Compound; Symmetry; System; measured; Theory; Remark; Result
hexagonal Pt2IrB2; P6_3/mmc; -; -; r2SCAN; -; net magnetic moment μ 0.00 μB/atom
RbNa2BaH5; C2; element: H, temperature: 600, vacancies: 2; -; PET-MAD, by classical dynamics; the mean slope of a curved Arrhenius plot; activation energy for H diffusion with 2% H vacancies from MD with a universal potential 0.42 eV
TiC/HfO2/SiO2 (t_HfO2 = 1.8 nm, t_SiO2 = 0.7 nm, contact plane with 4 Hf); -; -; -; PBE; -; "transistor threshold voltage VTH -0.566 V; 2D carrier density in the channel 21.0 10¹²/cm²; effective work function 3.64 eV; interfacial work of separation 3.56 J m⁻²"
tetragonal SnIn3Pd2; P-4m2; -; -; r2SCAN; -; volume 21.9 Å^3/atom
N/CH3-functionalized 3C-SiC(111) (C face, N:CH3 = 2:1, ε = +2%); -; -; -; PBEsol; -; grafting reaction energy -0.274 eV per site
ZrAu3; Pmmn; (001) surface; -; learned potential, on a structure that it relaxed and DFT didn't; -; "adsorption energy of atomic carbon with the structure optimized and evaluated by a machine-learning potential 2.48 eV; adsorption energy E_ads of CO (structure optimized and energy computed with a machine-learning interatomic potential) -1.11 eV; difference in adsorption energies (C minus CO) from geometry optimisation with a machine-learned force field 3.59 eV"
cubic FeOs2Si; Fm-3m; -; -; r2SCAN; -; lowest formation energy of an AB + BA antisite defect pair -0.22 eV
vacancy-ordered double perovskite Rb2TeCl6; Fm-3m; -; -; HSE06; -; calculated minimum direct band gap 3.45 eV
Si: the Si(001) surface with 1 B, 1 P and 1 H added, and 1 Si removed, structure 635e57; -; -; -; PBEsol; -; energy referenced to the starting point 0.05 eV
Sr2H3Br; P-3m1; -; -; r2SCAN; -; net magnetic moment μ 0.00 μB/atom
cubic SnCa3Se4; I4_132; -; -; r2SCAN; -; "crystal density 4.31 g cm⁻³; ΔE vs. competing phases 38 meV atom⁻¹; E_coh per atom 4.27 eV atom⁻¹"
orthorhombic PbCdSb2P12; Pnma; -; -; r2SCAN; -; net magnetic moment μ 0.00 μB/atom
MnP-type CoAs; -; -; density 8.22 g/cm³ (orthorhombic, 298 K); r2SCAN; -; "crystal density 8.42 g cm⁻³; ΔE vs. competing phases 17 meV atom⁻¹; E_coh per atom 3.99 eV atom⁻¹; D(EF) 0.35 per eV per atom"
hexagonal Al6TbLa2; P6/mmm; H_i center; -; r2SCAN; 4f moments left out; "binding energy of a single interstitial H atom 0.43 eV; ΔV_rel(H_i) -0.6 Å³; M_tot(host cell + one H atom) − M_tot(host cell) 0.00 Bohr magnetons"
orthorhombic Sc2KF7; Cmmm; -; -; r²SCAN+rVV10; -; "crystal density 3.15 g cm⁻³; E_coh per atom 5.66 eV atom⁻¹"
tetragonal Au2Rh3Hf4Na; P4/mmm; -; -; r2SCAN; -; volume 18.6 Å^3/atom